DFT results

| Compound | Case | Theory | Remark | Energy change on desorption of the etch product [eV] |
|---|---|---|---|---|
| fluorinated monoclinic ZrO2(-111), with 18.0 F per nm² | reaction Zr(Me2amd)* + 3 F* → Zr vacancy + ZrF3(Me2amd)(g) (Me2amd = N,N'-dimethylacetamidinate) at a top Zr atom (originally bonded to 6 F; already out on the surface, 6.4 Å from its lattice site), in a rebuilt form of the surface, 1.33 nm² cell | ωB97M-V//r2SCAN+rVV10 | not checked against measurements; includes a rearrangement of the surface; the surface has many rebuilt forms, and lower ones may exist; the surface is metastable, as it has a lower form | 3.10 |
| α-AlF3(01-12) at its fivefold-coordinated site | reaction Al(NMe3)* + 3 F* → Al vacancy + AlF3(NMe3)(g) at a top Al atom (originally bonded to 5 F), surface unit cell of 1.92 nm² | RPBE//r2SCAN+rVV10 | not checked against measurements | 2.10 |